Calculated properties

- CoNiPtSi₃ (Pm): HSEsol (remark: doubtful: it includes the strain energy of another functional's geometry) mixing enthalpy with respect to P21/m CoNi₂Si₃ and P21/m CoPt₂Si₃ 7.717 meV per atom